Calculated properties

Q: What does r²SCAN give for LaNiRh4Sn2 in R-3m, No. 166?
A: The formation energy is -0.51 eV per atom.

Task: estimate the r²SCAN result for SrTi2Pt2 in I4/mmm.
Answer: formation energy -0.84 eV per atom

Task: estimate the r²SCAN result for CrMn4Co10Ge5 in R-3m.
Answer: formation energy -0.24 eV per atom

Task: estimate the r2SCAN+rVV10 result for Cs3PdS2 in R-3c.
Answer: formation energy -0.96 eV per atom

Q: What does r2SCAN+rVV10 give for ThReBr in P-3m1, No. 164?
A: The formation energy is -0.92 eV per atom.

Q: What does r²SCAN give for CoRhTe4 in P21/c?
A: The formation energy is -0.30 eV per atom.

Task: estimate the r²SCAN result for ordered Ga0.625Al0.375 in C2/m, No. 12.
Answer: formation energy 0.11 eV per atom

Task: estimate the r²SCAN result for KInCr2O8 in R-3, No. 148.
Answer: formation energy -1.93 eV per atom

Task: estimate the r²SCAN result for SmCo3P2 in Pmmn, No. 59.
Answer: formation energy -0.85 eV per atom

Task: estimate the r²SCAN result for CaAg2Ga2 in I4/mmm.
Answer: formation energy -0.31 eV per atom

Task: estimate the r²SCAN result for BP in R-3m.
Answer: formation energy -0.38 eV per atom
In the lab, BP (phase not stated) shows a formation enthalpy of -27.6 kcal/mol (298 K, crystalline, fluorine bomb calorimetry).

Q: What does r2SCAN+rVV10 give for RaCl2 in Fm-3m?
A: The formation energy is -2.96 eV per atom.

Task: estimate the r2SCAN+rVV10 result for Cs2SnBr2F4 in I4/mmm, No. 139.
Answer: formation energy -2.49 eV per atom

Q: What does r²SCAN give for MnPt3Zn2 in P4/mmm, No. 123?
A: The formation energy is -0.68 eV per atom.

Task: estimate the r²SCAN result for La2PdGa4Al3 in P-4m2.
Answer: formation energy -0.64 eV per atom

Q: What does r2SCAN+U give for LiCr(PO4)F in P-1?
A: The formation energy is -2.67 eV per atom.

Task: estimate the r²SCAN result for TaIrAl in I4mm.
Answer: formation energy -0.69 eV per atom

Task: estimate the r2SCAN+rVV10 result for C4H6N8S2 in P21/c, No. 14.
Answer: formation energy 0.16 eV per atom

Q: What does r2SCAN+rVV10 give for C6I2F4 in P21/c?
A: The formation energy is -0.50 eV per atom.

Task: estimate the r²SCAN result for Eu2VO4(SO4) in I-4m2, No. 119.
Answer: formation energy -2.73 eV per atom

Task: estimate the r²SCAN result for MgOsF6 in R-3, No. 148.
Answer: formation energy -2.60 eV per atom

Q: What does r2SCAN+rVV10 give for TlPaS3 in R-3, No. 148?
A: The formation energy is -1.39 eV per atom.

Q: What does r²SCAN give for YMn6Ga6 in Imm2, No. 44?
A: The formation energy is -0.31 eV per atom.

Task: estimate the r²SCAN result for LaAmN2 in R-3m, No. 166.
Answer: formation energy -1.37 eV per atom

Task: estimate the r2SCAN+rVV10 result for PuIn2Bi in P4/mmm.
Answer: formation energy -0.45 eV per atom

Q: What does r2SCAN+U give for SrCdCo2F8 in Cmmm, No. 65?
A: The formation energy is -2.79 eV per atom.

Task: estimate the r2SCAN+rVV10 result for LaSnSb2 in C2221, No. 20.
Answer: formation energy -0.72 eV per atom

Task: estimate the r²SCAN result for PdPt4S8 in R-3m.
Answer: formation energy -0.38 eV per atom

Task: estimate the r²SCAN result for Mg3In4Ga in I4/mmm.
Answer: formation energy -0.08 eV per atom

Q: What does r²SCAN give for RuRh2Pt2 in Immm, No. 71?
A: The formation energy is -0.01 eV per atom.

Task: estimate the r²SCAN result for Ca4Au3Ga in Pmm2, No. 25.
Answer: formation energy -0.75 eV per atom

Task: estimate the r²SCAN result for Sr2Rh3Cu in R-3m, No. 166.
Answer: formation energy -0.25 eV per atom